Calculated properties

| formula | case | theory | remark | q(E_F = E_VBM), Ge [e] | stable charge state at the Ge CBM [e] |
|---|---|---|---|---|---|
| O vacancy with added F near the GeO₂/Ge(001) interface | z = 0.4 Å into amorphous GeO₂, with z = 0 at interface 1 | HSE06 hybrid DFT | one site in one model; shallow levels aren't counted | 1 | -1 |